Simulation summary

RPBE run on single silver adatom at an A-type step, with its square microfacet, on Zr(0001) (remark: the same calculation in r2SCAN+rVV10 missed its lab check on barriers; the program warned about an electronic state; the slab's magnetism may be an artefact) finished: hop barrier for an adatom attached at the step's foot, moving along the step = 0.245 eV, activation energy for hopping down over the step edge, starting at the upper edge = 0.371 eV, ΔE_ES for the hopping mechanism, E_TS(descent) − E_TS(terrace) = 0.437 eV